Computed values

Calculations on a free-standing (001) slab of polar orthorhombic (Pca21) HfO2 with 6 cation layers (c as the polar axis, each termination takes up 1 HCl per cell of area 26 Å², terminations named for their as-cleaved polarity) with one-shot HSE06 on r2SCAN+rVV10 orbitals and geometries (remark: not checked against measurements) yield an energy of the parent bulk crystal relative to the bulk monoclinic (P21/c) phase of 71.9 meV per cation. Calculations on a free-standing (101) film of 8 cation layers cut from polar orthorhombic (Pca21) Hf0.5Zr0.5O2 (polar axis c, Hf and Zr in alternate planes, with 4 H2O taken up on each face per 37 Å² cell) with PBEsol on r2SCAN+rVV10 geometries (remark: not checked against measurements) yield an energy of the parent bulk crystal relative to the bulk monoclinic (P21/c) phase of 55.2 meV per cation. Calculations on a free-standing (001) slab of polar orthorhombic (Pca21) ZrO2 with 6 cation layers (polar axis [001], (1×2) surface cell of 53 Å² with 1 × (OH⁻ adsorbed on the P+ surface, H⁺ on the P− surface)) with r2SCAN+rVV10 (remark: not checked against measurements) yield an energy of the parent bulk crystal relative to the bulk monoclinic (P21/c) phase of 34.8 meV per cation.